Calculated properties

Compound  Space group  Functional  ΔE_f [eV atom⁻¹]
tetragonal Sc2Hf2O5Se2  I4/mmm  DFT (PBEsol)  -2.90
orthorhombic CuAuIn  Imma  DFT (PBEsol)  -0.05